When Tl3MnCl5 (space group I4/mcm) is calculated with r²SCAN+U+rVV10, the spacing between the uppermost valence band and the next one of like spin is 0.00 eV.
When Ga₃Fe₄V (space group Fmmm, orthorhombic) is calculated with r2SCAN meta-GGA, the largest magnetic moment from the spin density integrated over an atomic sphere is 2.22 Bohr magnetons and the stabilization energy of the best altermagnetic state over the best competing magnetic state is -139 meV per magnetic atom.
When GdCrO3 (space group Pnma) is calculated with r²SCAN+U, the C44 is 94.5 GPa, the C55 is 118 GPa and the C66 is 118 GPa.
We ran r2SCAN meta-GGA on La2CuIn (space group P4/mmm) and found that its resistivity–mean free path product along the worst axis is 17.1 ×10⁻¹⁶ Ω m² and its current spin polarization is -16 %.